Computed values

r²SCAN run on Sc2GaN3 in I4/mmm, (001) face, 6.6 Å thick film finished: electron affinity = 2.15 eV
DFT-LDA run on Ag2CuSn in Pmm2, substitutional gallium on the tin site (Ga_Sn) (site 1 of 2), 25% Ga-doped finished: density of states within about 0.4 eV of the Fermi level = 0.272 states/eV per atom
r²SCAN run on Co3PdSi4 in R3 finished: lattice constant a = 6.325 Å, lattice constant c = 7.886 Å, density = 7.212 g/cm³, mean distance to the nearest neighbour = 2.329 Å, mean distance from Pd to its 13 nearest neighbours = 2.600 Å
GGA-PBEsol run on AgCuGa2O4 in P-6m2, (11-20) face, 6.0 Å thick film finished: ionization energy = 4.93 eV
r²SCAN+rVV10 run on Ni3Bi4 in C2/m, (001) face, 10.9 Å thick film finished: density of states within about 0.2 eV of the Fermi level = 0.566 states/eV per atom
DFT-LDA run on Si3C in P-4m2, P substituting for Si (next to 4 Si), under +1.2% of biaxial strain in the (001) plane, 3.33% P finished: density of states within about 0.4 eV of the Fermi level = 0.082 states/eV per atom
PET-OMat-S (machine-learned potential) run on Li2PdH4 in I4/mmm, (101) face, 3.7 Å thick film finished: surface energy = 0.24 J/m²
MACE-MPA-0+D3(BJ) (machine-learned potential) run on hafnium silicate in Cmmm, neutral silicon-site vacancy (V_Si), 24-atom cell, μi = μi(pure element) finished: formation energy = 12.59 eV
DFT-LDA run on GaP in P3m1, O substituting for P, 1 in 18 (remark: doubtful) finished: net spin moment of the cell = 0.001 μB, largest spin moment on one atom = 0.000 μB
PBE0@PBE run on InN, (10-10) film, about 12 Å thick finished: calculated band gap = 1.23 eV
PET-OMat-S (machine-learned potential) run on Zn5S4Te in I-4m2 finished: elastic constant C44 = 38.14 GPa
GGA-PBEsol run on CoFe in R-3m, neutral iron antisite on the cobalt site (Fe_Co), 32 atoms/cell finished: density of states within about 0.4 eV of the Fermi level = 1.324 states/eV per atom, spin polarisation near the Fermi level = -30.62 %, net spin moment of the cell = 64.06 μB, largest spin moment on one atom = 2.442 μB
HSE06@PBE run on monoclinic zirconia in P2_1/c, (001) face, 8.0 Å thick film finished: ionization energy = 8.37 eV
GGA-PBE run on Sn2SiC in R3m, (11-20) surface, 3.8 Å film finished: ionization energy = 4.30 eV
r²SCAN run on RuNiAl2 in P4/mmm, (110) face, 4.2 Å thick film finished: density of states within about 0.2 eV of the Fermi level = 0.744 states/eV per atom
GGA-PBEsol run on rock-salt CdS in Fm-3m, Au substituting for Cd, 1 in 16 finished: substitution energy = 1.60 eV